Al3CuGe2Zr3 (P-62m, #189), Ge-site Si, 1 in 6; DFT (r2SCAN); substitution energy E_sub: -0.14 eV
C2MoW (Imm2, #44), C-site Se (next to 4 Mo and 2 W), 1 in 16; rev-vdW-DF2 (remark: doubtful: it includes the strain energy of another functional's geometry); substitution energy E_sub: 3.39 eV
Cu2HgSnS2Se2 (C2), Br substituting for S, 1 in 8; PET-OMat-S+D3(BJ) (machine-learned potential); substitution energy E_sub: 0.32 eV
CdSeTe4Zn4 (Cm, #8), Cd-site Hg, 1 in 5; DFT (LDA) (remark: doubtful: it includes the strain energy of another functional's geometry); substitution energy E_sub: 0.56 eV
InSiTe3 (P-31m), Al substituting for Te, 1 in 18; r²SCAN+rVV10 (remark: doubtful); substitution energy E_sub: 1.98 eV
AlGa5Sb6 (Pmm2, #25), Al-site Pb, 1 in 4; DFT-PBEsol (remark: doubtful); substitution energy E_sub: 1.02 eV
η-carbide-type Cu2OTi4, Cu-site In, 1 in 8; DFT-PBEsol; substitution energy E_sub: 0.74 eV
As4CaRh6 (P-6m2, #187), As-site P (9-fold site), 1 in 12; MACE-MPA-0 (machine-learned potential); substitution energy E_sub: -0.77 eV
Mg2Pd3Sn2 (R3m, #160), Pd-site Li (site 2 of 3), 1 in 12; DFT (r2SCAN); substitution energy E_sub: 0.94 eV
A15 AuTa3, Au-site Cu, 1 in 8; SG4 (remark: doubtful: it includes the strain energy of another functional's geometry); substitution energy E_sub: 0.62 eV
Ca2Cu3NiAs4 (P-4m2), Fe substituting for Cu (4-fold site), 1 in 12; DFT-PBEsol; substitution energy E_sub: -0.03 eV
YAg2Al2 (Cmme), In substituting for Al (5-fold site), 1 in 12; AM05 (remark: doubtful: it includes the strain energy of another functional's geometry); substitution energy E_sub: 0.36 eV
omega-phase Ti, substitutional Si atom (11-fold site), 1 in 36; r²SCAN+SOC; substitution energy E_sub: -1.13 eV
Hg2SSe (I-42d), As substituting for Se, 1 in 10; DFT (r2SCAN); substitution energy E_sub: 1.35 eV
KLaO6Ta2 (Fm-3m, #225), K-site Sr, 1 in 4; DFT-PBEsol; substitution energy E_sub: -0.54 eV
AlFe2Ge (Pm-3m, #221), Ge-site Pb (site 1 of 2), 1 in 8; r²SCAN+rVV10 (remark: doubtful: the cells may be in different spin or electronic states, so their differences needn't come from the stated change); substitution energy E_sub: 5.08 eV
Ti5VN3 (Cmmm), S substituting for N (site 4 of 4), 1 in 12; DFT (r2SCAN); substitution energy E_sub: 2.53 eV
InMg3Rh3 (R-3m, #166), Rh-site Ir, 1 in 12; hybrid DFT (HSE06); substitution energy E_sub: 0.60 eV
Na2Te2O7 (Imma), Ag substituting for Na (site 1 of 2), 1 in 8; DFT (r2SCAN); substitution energy E_sub: 3.41 eV
SeTe2 (R3m, #160), Se-site P, 1 in 16; rev-vdW-DF2 (remark: doubtful: it includes the strain energy of another functional's geometry); substitution energy E_sub: 1.21 eV
B2V3 (P4/mbm, #127), B-site F, 1 in 12; DFT (r2SCAN); substitution energy E_sub: 0.91 eV
Pd2Ti (I4/mmm, #139), Pd-site Fe, 1 in 18; DFT-PBEsol; substitution energy E_sub: 1.30 eV
HfAsP (P4/nmm), Sc substituting for Hf, 1 in 8; hybrid DFT (HSE06) (remark: doubtful); substitution energy E_sub: -0.01 eV
SnPtS4 (P-3m1), As substituting for S (site 1 of 4), 1 in 24; vdW-DF-cx (remark: doubtful: it includes the strain energy of another functional's geometry); substitution energy E_sub: 1.75 eV